{"compound": "Pd2NiPtGe4", "space_group": "Pm", "system": "-2.4% biaxial strain in the (001) plane, other dimensions held", "method": "GGA-PBEsol", "average nearest-neighbour interatomic distance [Å]": 2.407, "d_min(Pt–first shell) [Å]": 2.499, "d_max from Pt to its first coordination shell [Å]": 2.898}
{"compound": "intermetallic CoPtNi2", "space_group": "C2/m", "method": "EAM (force field)", "incompressibility [GPa]": 200}